Calculated properties

Calculations on the (001) YTa<sub>6</sub>C<sub>3</sub>S<sub>6</sub> surface (C2/m, #12) (top layer half a layer of Y, then 3 S) with DFT-r2SCAN yield a work function of 2.61 eV. Calculations on the (110) surface of La5Sn3 (I4/mcm) (ending in half a plane of La over Sn) with DFT-r2SCAN yield a work function of 2.95 eV. Calculations on the (011) TmNiC<sub>2</sub> surface (Amm2, #38) (top layer half a layer of Tm, then C) with DFT-r2SCAN yield a work function of 2.25 eV. Calculations on the (110) Ba<sub>8</sub>IrO<sub>2</sub> surface (C2/m, #12) (top layer Ba, then Ba and O) with r2SCAN+rVV10 yield a work function of 2.44 eV.